Simulation summary

An O atom (bonded to 3 Ga and 1 Zn; 3.68 Å from the defect) at an O vacancy holding two H (charge 0; as two H on metals; the missing O was bonded to 2 In, 1 Ga and 1 Zn; nearest metals Ga at 2.1 Å, In at 2.2 Å, Zn at 2.3 Å, In at 2.5 Å and Zn at 3.2 Å) in amorphous InGaZnO4 was studied in LAK on r2SCAN geometries (remark: such values missed their lab check; a learned potential made the glass), where its C_Q (e²qQ/h) of ¹⁷O equals -3.01 MHz.